* Ta(OMe)5 adsorbed on hydroxylated α-Al2O3(0001), with 15.3 bridging OH per nm², non-dissociative adsorption, θ = 0.73 nm⁻²: r2SCAN+rVV10 surface distortion energy 0.73 eV, ΔE_def of the adsorbate 1.19 eV, interaction energy of the deformed adsorbate and surface -3.75 eV, non-local dispersion part of the adsorption energy -0.73 eV